{"compound": "MnPtF6", "space_group": "R-3", "system": "+3% uniaxial strain along [11-20]", "method": "PBEsol", "net moment [μB/atom]": 0.00}
{"compound": "Hf₄AsSnN₂", "space_group": "P6̄m2, no. 187", "method": "OFR2", "density of states within about 0.2 eV of the Fermi level [states/eV per atom]": 0.287}
{"compound": "Cu8Al", "space_group": "I4/mmm", "method": "EAM (force field)", "remark": "without LO-TO splitting", "top optical phonon [cm-1]": 280}
{"compound": "SrPbFeBiO6", "space_group": "F-43m", "system": "on the lattice of SrPbFeNbO6", "method": "SCAN", "density of states within about 0.2 eV of the Fermi level [states/eV per atom]": 0.070, "spin polarisation near the Fermi level [%]": 41.39, "largest spin moment on one atom [μB]": 4.024}